DFT results

Task: estimate the hybrid DFT (HSE06) result for NH on P's site in free-standing monolayer phosphorene (remark: a charge is only barely stable; such values missed their lab check).
Answer: (0/+) CTL above the VBM 0.02 eV, (0/+) CTL below the CBM 1.57 eV and ε(+1/0) vs. vacuum -5.43 eV

Q: What does r²SCAN+rVV10 give for Pd_i (intralayer) in free-standing monolayer 2H-MoS₂ (remark: the same atoms are lower as another defect; such values missed their lab check)?
A: The (−/0) CTL above the VBM is 1.64 eV, the (−/0) CTL below the CBM is 0.13 eV and the ε(0/-1) vs. vacuum is -4.52 eV.

Task: estimate the DD-RSH-CAM result for Wᵢ in tausonite (O₃SrTi) (remark: a lower state may be missing; spin-orbit coupling matters here, and is left out; less sure for a partly filled d or f shell; a charge may not be stable; this method missed its lab check).
Answer: (4+/5+) CTL above the VBM 3.28 eV, (4+/5+) CTL below the CBM 0.99 eV, (3+/4+) CTL above the VBM 3.44 eV and (3+/4+) CTL below the CBM 0.82 eV

Task: estimate the r²SCAN with HSE06 band edges result for Sn(Cu) in Cu₂O (space group Pn3̄m) (remark: spin-orbit coupling matters here, and is left out; the carriers probably lie mostly on the host's atoms).
Answer: (0/+) CTL above the VBM 1.49 eV and (0/+) CTL below the CBM 0.54 eV